DFT results

AlBP<sub>2</sub> (space group P-4m2) / DFT-PBEsol (remark: doubtful) / orientationally averaged electronic relative permittivity ε<sub>r</sub>,∞ 10.24 / long-wavelength refractive index n<sub>∞</sub> averaged over polarisation directions 3.200